Computed values

[r2SCAN+rVV10] tantalum monocarbide (TaC) (P6_3/mmc): lowest plasma frequency of any direction = 3.72 eV, highest plasma frequency of any direction = 3.86 eV, plasma frequency along a = 3.86 eV, plasma frequency along b = 3.86 eV, plasma frequency along c = 3.72 eV, root-mean-square Fermi velocity = 5.02 10⁵ m/s
[r2SCAN meta-GGA] Li3NiIr5Zn (Cm): lowest plasma frequency of any direction = 1.36 eV, highest plasma frequency of any direction = 6.08 eV, plasma frequency along a = 1.96 eV, plasma frequency along b = 6.08 eV, plasma frequency along c = 3.28 eV, root-mean-square Fermi velocity = 3.84 10⁵ m/s
[DFT (PBEsol)] Y5Co2Bi (I4/mcm): lowest plasma frequency of any direction = 2.10 eV, highest plasma frequency of any direction = 2.29 eV, root-mean-square Fermi velocity = 1.98 10⁵ m/s, resistivity times mean free path = 20.9 10⁻¹⁶ Ω m², resistivity times mean free path, along the best axis = 20.2 10⁻¹⁶ Ω m², resistivity times mean free path, along the worst axis = 22.3 10⁻¹⁶ Ω m²
[r2SCAN meta-GGA] Heusler ScPt2Al: lowest plasma frequency of any direction = 6.54 eV, highest plasma frequency of any direction = 6.54 eV, plasma frequency along a = 6.54 eV, plasma frequency along b = 6.54 eV, plasma frequency along c = 6.54 eV, root-mean-square Fermi velocity = 7.92 10⁵ m/s
[DFT (PBEsol)] Sr7Zr4Nb4O24 (R3): lowest plasma frequency of any direction = 2.38 eV, highest plasma frequency of any direction = 2.43 eV, plasma frequency along a = 2.38 eV, plasma frequency along b = 2.38 eV, plasma frequency along c = 2.43 eV, root-mean-square Fermi velocity = 3.82 10⁵ m/s
[r2SCAN meta-GGA] SrCaNi2H6 (Fm-3m): lowest plasma frequency of any direction = 5.15 eV, highest plasma frequency of any direction = 5.15 eV, plasma frequency along a = 5.15 eV, plasma frequency along b = 5.15 eV, plasma frequency along c = 5.15 eV, root-mean-square Fermi velocity = 7.44 10⁵ m/s
[r2SCAN meta-GGA] Tc4Os4CN (P-6m2): lowest plasma frequency of any direction = 5.81 eV, highest plasma frequency of any direction = 6.15 eV, plasma frequency along a = 6.15 eV, plasma frequency along b = 6.15 eV, plasma frequency along c = 5.81 eV, root-mean-square Fermi velocity = 6.25 10⁵ m/s
[r2SCAN meta-GGA] Mg2CoH6 (Fm-3m): lowest plasma frequency of any direction = 3.39 eV, highest plasma frequency of any direction = 3.39 eV, plasma frequency along a = 3.39 eV, plasma frequency along b = 3.39 eV, plasma frequency along c = 3.39 eV, root-mean-square Fermi velocity = 5.20 10⁵ m/s